rMS-RPBEl gives Cs2NiBr5 (P4/mmm, no. 123) (remark: doubtful: it includes the strain energy of another functional's geometry) a formation energy of -1.07 eV/atom.
GGA-PBEsol gives Cd5BeS3Se3 (P3m1, no. 156) a formation energy of -0.55 eV/atom.
r²SCAN+rVV10 predicts that CaSrSTe (R3m, no. 160) has a formation energy of -2.21 eV/atom.
WC gives CdHgSeTe (Pmm2, no. 25) (remark: doubtful: it includes the strain energy of another functional's geometry) a formation energy of -0.31 eV/atom.
LDA gives TiPt3Li2 (Cmmm, no. 65) a formation energy of -0.80 eV/atom.
rev-vdW-DF2 predicts that TaMo2Se4Te2 (P3m1, no. 156) has a formation energy of -0.49 eV/atom.
LAK predicts that Ba2InO3F (P4/nmm, no. 129) (remark: doubtful: it includes the strain energy of another functional's geometry) has a formation energy of -2.90 eV/atom.
optB88-vdW predicts that ZrTi3Co2Ge2 (Pm, no. 6) (remark: doubtful: it includes the strain energy of another functional's geometry) has a formation energy of -0.53 eV/atom.
WC gives TiVGe (I4/mmm, no. 139) (remark: doubtful: it includes the strain energy of another functional's geometry) a formation energy of -0.61 eV/atom.
r²SCAN gives MgBeZn2Se4 (I-42m, no. 121) a formation energy of -1.01 eV/atom.
HSE gives Ti5Rh4Al (P4/mmm, no. 123) a formation energy of -0.76 eV/atom.
MACE-MPA-0 (machine-learned potential) predicts that CuAlSiTe4 (I-4, no. 82) has a formation energy of -0.24 eV/atom.
r²SCAN+rVV10 predicts that C16H22Br6F2N2Si (P-1, no. 2) has a formation energy of -0.36 eV/atom.
PET-OMat-S (machine-learned potential) predicts that Hf2CrMoN2 (Amm2) has a formation energy of -0.84 eV/atom.
r²SCAN predicts that ordered Sn0.25Ge0.125Si0.625 (P1, no. 1) has a formation energy of 0.13 eV/atom.
r²SCAN predicts that Ti2MoCo6Ni3 (R3m, no. 160) has a formation energy of -0.13 eV/atom.
LDA predicts that ordered Sn0.25Ge0.75Te (R-3m, no. 166) (remark: doubtful: it includes the strain energy of another functional's geometry) has a formation energy of -0.13 eV/atom.
PET-OMat-S (machine-learned potential) gives CaAu4In2Sn (R-3m) a formation energy of -0.36 eV/atom.
r²SCAN gives SrAgPb (P-62m, no. 189) a formation energy of -0.43 eV/atom.
vdW-DF-cx predicts that Zn2Si2As3P (C2) has a formation energy of -0.16 eV/atom.
r²SCAN gives NaSeO4 (P-1, no. 2) a formation energy of -1.01 eV/atom.
optB86b-vdW gives nevskite (BiSe) (remark: doubtful: it includes the strain energy of another functional's geometry) a formation energy of -0.33 eV/atom. Experiment gives it a formation enthalpy of -0.2389 eV/atom (298.15 K).
TM predicts that Eu2MnH6 (P-3m1, no. 164) (remark: doubtful: it includes the strain energy of another functional's geometry) has a formation energy of -0.50 eV/atom.
r²SCAN gives AlNbO4 (Cmcm) a formation energy of -2.99 eV/atom.
BEEF-vdW gives Ru7Ni (Pmmm, no. 47) (remark: doubtful: it includes the strain energy of another functional's geometry) a formation energy of 0.15 eV/atom.
r²SCAN gives YGaO3 (Pm-3m, no. 221) a formation energy of -2.78 eV/atom.
HSE predicts that TlCrF6 (R-3, no. 148) has a formation energy of -2.45 eV/atom.
r²SCAN+rVV10 predicts that MnRu5Si4 (P4/mmm) (remark: not the ground state; doubtful: it includes the strain energy of another functional's geometry) has a formation energy of -0.59 eV/atom.
HSE06+D3(BJ) predicts that YAlI (P-3m1) (remark: doubtful: it includes the strain energy of another functional's geometry) has a formation energy of -1.21 eV/atom.
HSE gives Fe5Ni7 (Cmmm) a formation energy of -0.13 eV/atom.
LAK predicts that ZrAuAl (Imma, no. 74) (remark: doubtful: it includes the strain energy of another functional's geometry) has a formation energy of -0.51 eV/atom.
SCAN+rVV10 predicts that Zr2Ti2C3N (R-3m) has a formation energy of -1.24 eV/atom.